DFT results

r2SCAN+rVV10 run on 5-layer stack of BN in Ab Bc Ab Ba Cb stacking, stacking order: bottom → top, anions: uppercase (remark: not checked against measurements) finished: VBM energy at K with the top-side vacuum level set to zero = -6.093 eV, contribution of layer 1 from the bottom to the valence band maximum = 0.00 %, contribution of layer 2 from the bottom to the valence band maximum = 0.00 %, contribution of layer 3 from the bottom to the valence band maximum = 0.00 %, contribution of layer 4 from the bottom to the valence band maximum = 0.00 %, contribution of layer 5 from the bottom to the valence band maximum = 100 %
r2SCAN+rVV10 run on 4-layer WS2 slab with stacking order AbA-CaC-AbA-BcB, stacking order: bottom → top, anions: uppercase (remark: not checked against measurements) finished: VBM at Γ relative to the vacuum level above = -5.412 eV, contribution of layer 1 from the bottom to the valence band maximum = 8 %, contribution of layer 2 from the bottom to the valence band maximum = 31 %, contribution of layer 3 from the bottom to the valence band maximum = 44 %, contribution of layer 4 from the bottom to the valence band maximum = 16 %, energy of the conduction band bottom at 0.53 of the Γ-to-K line with the top-side vacuum level set to zero = -4.110 eV
HSE06 on r2SCAN+rVV10 geometries run on 3-layer WSe2 slab with the stacking sequence AbA-CaC-AbA, stacking order: bottom → top, anions: uppercase (remark: not checked against measurements) finished: VBM at Γ relative to the vacuum level above = -5.330 eV, contribution of layer 1 from the bottom to the valence band maximum = 22 %, contribution of layer 2 from the bottom to the valence band maximum = 56 %, contribution of layer 3 from the bottom to the valence band maximum = 22 %, energy of the conduction band bottom at 0.53 of the Γ-to-K line with the top-side vacuum level set to zero = -3.555 eV, layer 1 character of the conduction-band minimum (bottom layer = 1) = 23 %
r2SCAN+rVV10 run on Ga2Se3 (monolayer, structure type α-In2Se3), with +1% biaxial strain applied, after relaxing an initially polar structure, 4-fold metal sites below 6-fold metal sites (remark: not checked against measurements) finished: valence band edge relative to the vacuum level above the top surface (at 0.33 of the distance from Γ to M) = -6.442 eV, CBM energy at the Γ point referenced to the top-surface vacuum level = -5.054 eV